1. Li2NaSb (Fm-3m, cubic): r2SCAN, of the electrons alone, at long wavelengths optical anisotropy Δn 0.000, index of refraction (n) 2.780
2. W3NbTi2O7 (P4mm, tetragonal): r2SCAN meta-GGA (remark: the magnetic order is undecided) maximum local moment m_max 0.15 μB, magnetization 0.04 T, magnitude of the spin polarization at the Fermi level 13 %, energy by which FM order is favored over the best competing order -1 meV per magnetic atom
3. ternary skutterudite Rh2Ge3S3 (R-3): r2SCAN meta-GGA mass per unit volume 6.00 g cm⁻³, energy relative to competing phases -84 meV per atom, energy of cohesion 4.54 eV/atom; vs observed: RhGe1.5S1.5 (alloy, skutterudite-type): density 6.09 g/cm³ (298 K, X-ray diffraction)
4. YNbCo2Ge2Si2 (Immm): r2SCAN meta-GGA cell volume per atom 15.4 Å³ per atom
5. LiSc2TcAg2 (P4/mmm): phonons alone in r2SCAN, at 300 K r2SCAN electron mean free path at room temperature 10.2 nm
6. KBF4 (I-42m): DFT (PBEsol) computed energy gap 7.79 eV
7. TiNa3OF5 (P2_1, monoclinic): r2SCAN meta-GGA cell volume per atom 12.5 Å³ per atom
8. NbCsO2F2 (P4/mmm, tetragonal), gap: HSE06, wavelength: 589, thickness: 500: r2SCAN+rVV10 computed EP at the smallest direct gap 4.10 eV
9. GaLiF4 (P2_1/c, monoclinic): r2SCAN meta-GGA cell volume per atom 10.4 Å³ per atom
10. TaNb2N5 (Cmc21): r2SCAN meta-GGA mass per unit volume 7.07 g cm⁻³, energy relative to competing phases 2 meV per atom, energy of cohesion 6.73 eV/atom
11. Cd2NaSbTe (P-3m1, trigonal): HSE06 hybrid DFT computed direct gap Eg^dir 0.69 eV
12. SnTiCa2O6 (P2_1/c, monoclinic): r2SCAN meta-GGA magnetic moment 0.00 μ_B/atom
13. LiSbBr4 (Pnna, orthorhombic): r2SCAN+rVV10 mass per unit volume 3.94 g cm⁻³, energy of cohesion 2.70 eV/atom
14. ZrPbO3 (R-3, rhombohedral): r2SCAN meta-GGA formation energy -2.67 eV/atom
15. PbSnI4 (P21/m): rev-vdW-DF2 computed energy gap 1.46 eV
16. C4H5O2N3 (P1, triclinic): r2SCAN, with a core hole mean O 1s core-level binding energy from core-hole calculations 530.86 eV, ΔEB of O 1s (max − min over sites) 0.08 eV
17. ThCaN2 (R-3m, rhombohedral): HSE06 hybrid DFT cell volume per atom 16.7 Å³ per atom
18. AlGaLi2O4 (P2/m, monoclinic): HSE06 hybrid DFT computed direct gap Eg^dir 6.94 eV, mass per unit volume 4.32 g cm⁻³, energy relative to competing phases 42 meV per atom
19. PtMg2 (I4/mcm, tetragonal): r2SCAN meta-GGA cell volume per atom 18.8 Å³ per atom
20. HfBe (Cmcm): r2SCAN meta-GGA (remark: the magnetic order is undecided) maximum local moment m_max 0.11 μB, magnetization 0.11 T, magnitude of the spin polarization at the Fermi level 28 %, energy by which FM order is favored over the best competing order 3 meV per magnetic atom
21. Al2CaO4 (P2_1/c, monoclinic): HSE06 hybrid DFT computed energy gap 6.22 eV
22. BaPoB2O6 (R-3, rhombohedral): HSE06 hybrid DFT computed direct gap Eg^dir 4.72 eV
23. MoW2Te2Se4 (Amm2, orthorhombic): r2SCAN+D4, averaged at 300 K mean hole effective mass mh* 1.15 m_e
24. AgLi3H (P4/mmm, tetragonal): r2SCAN meta-GGA formation energy -0.20 eV/atom
25. Mg5HgGa3Al (R3m), wavelength: 800, thickness: 10: PBE, for the best-conducting or the mean polarisation lowest plasmon energy ħω_p (highest-conductivity or averaged polarization) 12.60 eV
26. H2OF3 (P2, monoclinic): BSE on r2SCAN oxygen K-edge XANES linear dichroic signal 10.608 Mb, E_CBM − E_peak for the first O K-edge XANES peak (BSE) 8.0 eV
27. AuScSi (P6_3mc, hexagonal): r2SCAN meta-GGA square root of the Fermi-surface average of v_F² 2.49 10⁵ m/s
28. Al2K2Sb2O7 (P-3m1, trigonal): r2SCAN+rVV10 mass per unit volume 3.71 g cm⁻³, energy relative to competing phases -28 meV per atom, energy of cohesion 5.05 eV/atom
29. KGe2N3 (Cmc2_1, orthorhombic): HSE06 hybrid DFT computed energy gap 3.29 eV
30. Li3YAs2 (P-3m1): r2SCAN meta-GGA cell volume per atom 17.4 Å³ per atom
31. Be2Ni3Si2 (R-3m, rhombohedral): r2SCAN meta-GGA r2SCAN resistivity of a square wire of width 8 nm at room temperature 19.9 uOhm cm
32. NaKB2O4 (R-3, rhombohedral): HSE06 hybrid DFT computed direct gap Eg^dir 5.92 eV